First-principles data

* SnAgFrF₆ (space group P312): GGA-PBEsol E_form -2.26 eV per atom